At the rev-vdW-DF2//r2SCAN+rVV10 level, the reaction H* + Br* → HBr(g) (recombinative desorption) at neighbouring atoms of two dimers in one row (Ge-H and Sn-Br) on otherwise bare Ge(001)-(2×1) (2.56 nm² slab cell) (remark: r2SCAN+rVV10 missed its lab check on barriers; no saddle was found) shows a forward reaction barrier, Ea,fwd of 1.51 eV.
At the PBEsol level, 5-atom Mg cluster on clean Si(100), p(2×2) asymmetric-dimer reconstruction (lowest-energy isomer identified, without surface reaction) (remark: the same calculation in r2SCAN+rVV10 missed its lab check; may include a change of the surface itself; an atom lies within the surface; a cluster changed between flat and heaped in this method) shows an Eb/n relative to isolated adatoms (positive = attractive) of 0.11 eV and an energy to remove one atom from the cluster as an isolated adatom of 0.01 eV.
According to LAK on r2SCAN geometries, an In atom (bonded to 5 O; to 7 O without the defect; 2.49 Å from the defect) at an O vacancy with one H 3.4 Å away (charge -1; as H on metal; the missing O was bonded to 3 In and 1 Zn; the metals nearest to the vacant site are In at 1.7 Å, In at 2.0 Å, In at 2.4 Å, In at 2.5 Å and Zn at 3.7 Å) in amorphous ternary oxide containing indium and zinc in a mole ratio of 5 to 1 (remark: such values missed their lab check, which had only other elements; a learned potential made the glass; the structure isn't a minimum in HSE06; it may ionize in a larger cell; metals trap two of the electrons, and in HSE06 such forms are almost never as stable as charge +1) has a ¹¹⁵In quadrupole coupling C_Q (eQV_zz/h) of -226 MHz.
At the rev-vdW-DF2 level, the reaction Ni(Me-amd)2(g) → Ni(s) + 7/2 C(s) + 2 N2(g) + 9/2 CH4(g) (Me-amd: N,N'-dimethylacetamidinate) (remark: this method missed its lab check, putting depositions too far uphill) shows a ΔE_rxn (electronic) of -3.62 eV, a Gibbs reaction energy at 200 °C, all gases at 1 bar each of -7.42 eV, a Gibbs reaction energy at 300 °C, all gases at 1 bar each of -8.11 eV and a Gibbs reaction energy at 400 °C, all gases at 1 bar each of -8.79 eV.
According to binary-encounter-Bethe (BEB) theory on G0W0 levels//ωB97X-D3(BJ), gaseous AsMe2(OSiMe3) (name: dimethyl(trimethylsiloxy)arsine) (remark: not checked against measurements) has an electron energy at which the ionization cross section peaks of 70 eV.
According to r²SCAN, nickel silicide (NiSi2) in Fm-3m (fluorite phase, (001)[110] shear deformation with the remaining strain components free to relax) (remark: past the peak, where the crystal may have given way; past the first instability in r2SCAN) has a change in volume when sheared to 40.2% strain of 9.3 %.
According to rev-vdW-DF2, RhF6* on Si-precovered Rh(111), 9.9 Si nm⁻² (simulation cell of 1.01 nm² in the surface plane) (remark: an adsorbed state may be short-lived; it may split as it lands) has a net Bader charge of the adsorbate of -2.55 e, a work-function difference between the surface with and without the adsorbate of 1.49 eV and a highest harmonic vibrational frequency of the adsorbate of 628 cm^-1.
According to ωB97M-V/C-PCM//B3LYP-D4, the aqueous cleavage of the Si-Si bond of Si(OSiH3)(SiH3)2-SiH3 (a cluster model of silicon under its native oxide) by HF2⁻ (3 further explicit waters, etchant at 1 mol/L, associative path) (remark: this method missed its lab check; the change with temperature is unreliable) has a log10 of the reaction rate per bond in 1/s from the Eyring equation at 80 °C with 1 M etchant of -0.2.
According to PBE0-D3(BJ)//ωB97X-D3(BJ), the gas-phase proton-transfer reaction NbCl5 + HBr → NbBrCl4 + HCl (remark: the same calculation in ωB97M-V missed its lab check on transition metals' reaction enthalpies) has an enthalpy of reaction at 298 K of -2.1 kJ mol⁻¹.
According to PBEsol ΔSCF on r2SCAN+rVV10 geometries, a B atom (in B2H6; bonded to 3 H, and to O of the surface) of reacted B2H6 (rearranged) on fluorinated monoclinic HfO2(001) with 7.6 × 10¹⁴ bridging F atoms/cm² (surface concentration Γ = 0.95 nm⁻²) (remark: its lab check passed, but had no case like this; one of several forms of this termination; the surface is metastable, as it has a lower form; other products may be lower) has an EB(B 1s) (adsorbate-free surface E_vac = 0, calibrated to one experimental line) of 195.47 eV.
At the r2SCAN with HSE06 band edges + a polaron self-interaction correction level, K_Cd in zincblende CdS (remark: a charge may not be stable; such peaks were too low in GaN; this method missed its lab check on levels) shows a PL band maximum ħω_max for radiative capture of a CBM electron in charge state 0 of 0.89 eV.
According to PBEsol, Hf grain-boundary diffusion in the Σ = 11 (113)[1-10] symmetric tilt GB of FCC Ir (remark: the same calculation in r2SCAN missed its lab check) has a segregation energy, E_seg, with respect to the most stable bulk site in Ir (negative for attraction) of -0.34 eV.